{"formula": "amorphous mixed oxide of indium, gallium and zinc in the atomic proportions 4:2:3", "case": "O atom (bonded to 4 In; 3.58 Å from the defect) at an O vacancy (charge 0; the missing O was bonded to 1 In, 1 Ga and 1 Zn; nearest metals Ga at 1.5 Å, Zn at 1.6 Å, In at 2.1 Å, In at 3.2 Å and In at 3.4 Å)", "xc": "LAK on r²SCAN geometries", "remark": "such values missed their lab check; a learned potential made the glass", "electric quadrupole coupling constant C_Q of the O-17 nucleus [MHz]": 1.71}
{"formula": "InGaZnO4 (amorphous)", "case": "O atom (bonded to 1 In, 1 Ga and 1 Zn; 3.33 Å from the defect) at an O vacancy holding one H (charge +1; as H on metal; the missing O was bonded to 1 In, 2 Ga and 1 Zn; nearest metals Ga at 1.9 Å, Zn at 2.1 Å, In at 2.3 Å, Ga at 2.5 Å and Ga at 2.9 Å)", "xc": "DFT (r2SCAN)", "remark": "such values missed their lab check; a learned potential made the glass", "electric quadrupole coupling constant C_Q of the O-17 nucleus [MHz]": 5.23, "electric field gradient asymmetry parameter": 0.32}
{"formula": "amorphous In-Ga-Zn oxide (In:Ga:Zn = 10:1:1)", "case": "O atom (bonded to 3 In; 3.26 Å from the defect) at interstitial H (charge -1; as a hydroxyl; nearest metals In at 2.6 Å, In at 2.6 Å, In at 2.8 Å, In at 2.9 Å and In at 3.0 Å)", "xc": "HSE06 on r²SCAN geometries", "remark": "such values missed their lab check; a learned potential made the glass; it may ionize in a larger cell; metals trap two of the electrons, and in HSE06 such forms are almost never as stable as charge +1; includes a lasting rearrangement of the glass", "electric quadrupole coupling constant C_Q of the O-17 nucleus [MHz]": 5.93}
{"formula": "amorphous oxide of In and Zn in the atomic ratio 2:1", "case": "O atom (of a hydroxyl; neighbours In at 2.13 Å (which has 6 O), In at 2.22 Å (6 O); H at 0.991 Å; 0.99 Å from the defect) at interstitial H (charge -1; as a hydroxyl; nearest metals In at 2.6 Å, Zn at 2.7 Å, In at 2.7 Å, In at 2.7 Å and Zn at 2.8 Å)", "xc": "LAK on r²SCAN geometries", "remark": "such values missed their lab check; a learned potential made the glass; it may ionize in a larger cell; metals trap two of the electrons, and in HSE06 such forms are almost never as stable as charge +1", "electric quadrupole coupling constant C_Q of the O-17 nucleus [MHz]": -4.95, "electric field gradient asymmetry parameter": 0.25}
{"formula": "amorphous In-Ga-Zn oxide (In:Ga:Zn = 2:1:2)", "case": "O atom (bonded to 3 In and 1 Zn at 2.05 to 2.28 Å), defect-free, quenched sample 1", "xc": "LAK on r²SCAN geometries", "remark": "such values missed their lab check; a learned potential made the glass", "electric quadrupole coupling constant C_Q of the O-17 nucleus [MHz]": 1.87}
{"formula": "amorphous mixed oxide of indium, gallium and zinc in the atomic proportions 1:4:1", "case": "O atom (bonded to 2 Ga and 1 Zn; 3.34 Å from the defect) at interstitial H (charge +1; as a hydroxyl; nearest metals Ga at 2.5 Å, Zn at 2.5 Å, In at 3.0 Å, Ga at 3.4 Å and In at 3.4 Å)", "xc": "DFT (r2SCAN)", "remark": "such values missed their lab check; a learned potential made the glass; the sign means little, as η is near 1", "electric quadrupole coupling constant C_Q of the O-17 nucleus [MHz]": 4.42, "electric field gradient asymmetry parameter": 1}
{"formula": "amorphous mixed oxide of indium, gallium and zinc in the atomic proportions 1:1:2", "case": "O atom (bonded to 1 In, 1 Ga and 1 Zn; 3.18 Å from the defect) at interstitial H (charge -1; as a hydroxyl; nearest metals Ga at 2.5 Å, Zn at 2.8 Å, In at 2.9 Å, Ga at 3.0 Å and Zn at 3.3 Å)", "xc": "LAK on r²SCAN geometries", "remark": "such values missed their lab check; a learned potential made the glass; metals trap two of the electrons, and in HSE06 such forms are almost never as stable as charge +1; includes a lasting rearrangement of the glass", "electric quadrupole coupling constant C_Q of the O-17 nucleus [MHz]": 3.75}
{"formula": "amorphous Ga2O3", "case": "O atom (bonded to 3 Ga; 4.00 Å from the defect) at an O vacancy holding one H (charge -1; as H on metal; the missing O was bonded to 3 Ga; nearest metals Ga at 1.6 Å, Ga at 1.9 Å, Ga at 2.4 Å, Ga at 3.2 Å and Ga at 3.5 Å)", "xc": "HSE06 on r²SCAN geometries", "remark": "such values missed their lab check; a learned potential made the glass; metals trap two of the electrons, and in HSE06 such forms are almost never as stable as charge +1", "electric quadrupole coupling constant C_Q of the O-17 nucleus [MHz]": 5.14}
{"formula": "amorphous mixed oxide of indium, gallium and zinc in the atomic proportions 5:1:6", "case": "O atom (bonded to 3 In and 1 Zn at 1.99 to 2.26 Å), defect-free, melt-quenched sample 2", "xc": "DFT (r2SCAN)", "remark": "such values missed their lab check; a learned potential made the glass", "electric quadrupole coupling constant C_Q of the O-17 nucleus [MHz]": 3.26, "electric field gradient asymmetry parameter": 0.85}
{"formula": "amorphous mixed oxide of indium, gallium and zinc in the atomic proportions 2:1:1", "case": "O atom (bonded to 2 In and 2 Zn; 3.39 Å from the defect) at an O vacancy holding one H (charge -1; as H on metal; the missing O was bonded to 1 Ga and 2 Zn; nearest metals Zn at 1.6 Å, Ga at 1.6 Å, Zn at 2.2 Å, Zn at 2.6 Å and In at 3.3 Å)", "xc": "DFT (r2SCAN)", "remark": "such values missed their lab check; a learned potential made the glass; the structure isn't a minimum in HSE06; it may ionize in a larger cell; metals trap two of the electrons, and in HSE06 such forms are almost never as stable as charge +1", "electric quadrupole coupling constant C_Q of the O-17 nucleus [MHz]": 2.09, "electric field gradient asymmetry parameter": 0.54}
{"formula": "amorphous In-Ga-Zn oxide (In:Ga:Zn = 5:1:3)", "case": "O atom (bonded to 3 In and 1 Zn; 3.86 Å from the defect) at interstitial H (charge -1; as H on metal; nearest metals In at 1.9 Å, In at 2.1 Å, Ga at 2.2 Å, Zn at 3.0 Å and Zn at 3.1 Å)", "xc": "LAK on r²SCAN geometries", "remark": "such values missed their lab check; a learned potential made the glass; usually not the lowest form at this charge", "electric quadrupole coupling constant C_Q of the O-17 nucleus [MHz]": -2.56}
{"formula": "amorphous mixed oxide of indium, gallium and zinc in the atomic proportions 1:3:2", "case": "O atom (bonded to 1 In, 1 Ga and 1 Zn; 3.14 Å from the defect) at interstitial H (charge +1; as a hydroxyl; nearest metals Ga at 2.4 Å, In at 2.7 Å, In at 2.7 Å, Ga at 3.0 Å and Zn at 3.3 Å)", "xc": "DFT (r2SCAN)", "remark": "such values missed their lab check; a learned potential made the glass", "electric quadrupole coupling constant C_Q of the O-17 nucleus [MHz]": 6.12, "electric field gradient asymmetry parameter": 0.28}
{"formula": "amorphous In-Ga-Zn oxide (In:Ga:Zn = 4:1:1)", "case": "O atom (bonded to 1 In, 1 Ga and 2 Zn; 2.91 Å from the defect) at interstitial H (charge -1; as H on metal; nearest metals In at 1.8 Å, In at 1.9 Å, Zn at 3.1 Å, In at 3.3 Å and Ga at 3.3 Å)", "xc": "LAK on r²SCAN geometries", "remark": "such values missed their lab check; a learned potential made the glass; usually not the lowest form at this charge", "electric quadrupole coupling constant C_Q of the O-17 nucleus [MHz]": 2.49}
{"formula": "amorphous oxide of Ga and Zn in the atomic ratio 2:1", "case": "O atom (bonded to 1 Ga and 2 Zn; 3.27 Å from the defect) at an O vacancy (charge +2; the missing O was bonded to 1 Ga and 2 Zn; nearest metals Ga at 1.9 Å, Zn at 2.9 Å, Ga at 2.9 Å, Zn at 3.0 Å and Zn at 3.1 Å)", "xc": "HSE06 on r²SCAN geometries", "remark": "such values missed their lab check; a learned potential made the glass", "electric quadrupole coupling constant C_Q of the O-17 nucleus [MHz]": 5.51}
{"formula": "amorphous oxide of In and Ga in the atomic ratio 1:5", "case": "O atom (bonded to 3 Ga at 1.87 to 1.97 Å), defect-free, melt-quenched sample 1", "xc": "DFT (r2SCAN)", "remark": "such values missed their lab check; a learned potential made the glass", "electric quadrupole coupling constant C_Q of the O-17 nucleus [MHz]": 5.64, "electric field gradient asymmetry parameter": 0.10}
{"formula": "amorphous In-Ga-Zn oxide (In:Ga:Zn = 3:2:1)", "case": "O atom (bonded to 2 In and 1 Ga; 3.81 Å from the defect) at an O vacancy holding one H (charge -1; as H on metal; the missing O was bonded to 2 In, 1 Ga and 1 Zn; nearest metals Ga at 2.1 Å, In at 2.1 Å, Zn at 2.4 Å, In at 2.5 Å and In at 3.6 Å)", "xc": "DFT (r2SCAN)", "remark": "such values missed their lab check; a learned potential made the glass; metals trap two of the electrons, and in HSE06 such forms are almost never as stable as charge +1; includes a lasting rearrangement of the glass", "electric quadrupole coupling constant C_Q of the O-17 nucleus [MHz]": 5.54, "electric field gradient asymmetry parameter": 0.42}
{"formula": "In2O3 (amorphous)", "case": "O atom (bonded to 4 In at 2.07 to 2.33 Å), defect-free, melt-quenched sample 4", "xc": "r²SCAN with semicore states", "remark": "such values missed their lab check; a learned potential made the glass", "electric quadrupole coupling constant C_Q of the O-17 nucleus [MHz]": 1.47}
{"formula": "amorphous oxide of In and Zn in the atomic ratio 1:1", "case": "O atom (bonded to 4 In; 2.47 Å from the defect) at an O vacancy holding two H (charge 0; as two H on metals; the missing O was bonded to 3 In and 1 Zn; nearest metals Zn at 1.9 Å, In at 2.1 Å, In at 2.2 Å, In at 2.7 Å and Zn at 3.2 Å)", "xc": "LAK on r²SCAN geometries", "remark": "such values missed their lab check; a learned potential made the glass", "electric quadrupole coupling constant C_Q of the O-17 nucleus [MHz]": 3.96}
{"formula": "amorphous mixed oxide of indium, gallium and zinc in the atomic proportions 3:1:2", "case": "O atom (bonded to 2 In and 2 Zn; 3.04 Å from the defect) at an O vacancy holding two H (charge +2; as one H on metal and a hydroxyl; the missing O was bonded to 1 In, 1 Ga and 2 Zn; nearest metals Zn at 1.7 Å, Ga at 2.0 Å, Zn at 2.1 Å, In at 3.0 Å and Ga at 3.4 Å)", "xc": "LAK on r²SCAN geometries", "remark": "such values missed their lab check; a learned potential made the glass; includes a lasting rearrangement of the glass", "electric quadrupole coupling constant C_Q of the O-17 nucleus [MHz]": -1.21}
{"formula": "amorphous oxide of Ga and Zn in the atomic ratio 1:5", "case": "O atom (bonded to 4 Zn; 2.69 Å from the defect) at an O vacancy (charge +2; the missing O was bonded to 1 Ga and 3 Zn; nearest metals Zn at 2.3 Å, Zn at 2.4 Å, Ga at 2.7 Å, Zn at 2.7 Å and Zn at 3.2 Å)", "xc": "HSE06 on r²SCAN geometries", "remark": "such values missed their lab check; a learned potential made the glass", "electric quadrupole coupling constant C_Q of the O-17 nucleus [MHz]": -2.05}
{"formula": "amorphous mixed oxide of indium, gallium and zinc in the atomic proportions 1:2:1", "case": "O atom (bonded to 3 Ga; 3.10 Å from the defect) at an O vacancy holding one H (charge -1; as H on metal; the missing O was bonded to 1 In, 1 Ga and 1 Zn; nearest metals Ga at 1.7 Å, In at 2.1 Å, Zn at 2.5 Å, Ga at 2.9 Å and Ga at 3.1 Å)", "xc": "LAK on r²SCAN geometries", "remark": "such values missed their lab check; a learned potential made the glass; it may ionize in a larger cell; metals trap two of the electrons, and in HSE06 such forms are almost never as stable as charge +1", "electric quadrupole coupling constant C_Q of the O-17 nucleus [MHz]": 4.16}
{"formula": "amorphous oxide of In and Ga in the atomic ratio 3:1", "case": "O atom (bonded to 4 In; 3.75 Å from the defect) at an O vacancy holding two H (charge 0; as two H on metals; the missing O was bonded to 1 In and 2 Ga; nearest metals Ga at 1.8 Å, In at 2.2 Å, Ga at 2.5 Å, Ga at 2.9 Å and Ga at 3.5 Å)", "xc": "DFT (r2SCAN)", "remark": "such values missed their lab check; a learned potential made the glass", "electric quadrupole coupling constant C_Q of the O-17 nucleus [MHz]": 3.69, "electric field gradient asymmetry parameter": 0.16}
{"formula": "amorphous In-Ga-Zn oxide (In:Ga:Zn = 3:1:1)", "case": "O atom (bonded to 4 In; 3.77 Å from the defect) at an O vacancy (charge 0; the missing O was bonded to 3 In; nearest metals In at 1.7 Å, In at 2.0 Å, In at 2.6 Å, Zn at 3.3 Å and In at 3.6 Å)", "xc": "LAK on r²SCAN geometries", "remark": "such values missed their lab check; a learned potential made the glass", "electric quadrupole coupling constant C_Q of the O-17 nucleus [MHz]": -2.99}
{"formula": "amorphous mixed oxide of indium, gallium and zinc in the atomic proportions 1:1:4", "case": "O atom (bonded to 1 In and 3 Zn; 3.14 Å from the defect) at interstitial H (charge +1; as a hydroxyl; nearest metals Zn at 2.4 Å, Ga at 2.5 Å, Zn at 2.7 Å, Zn at 2.7 Å and Zn at 2.7 Å)", "xc": "LAK on r²SCAN geometries", "remark": "such values missed their lab check; a learned potential made the glass; includes a lasting rearrangement of the glass", "electric quadrupole coupling constant C_Q of the O-17 nucleus [MHz]": 1.90}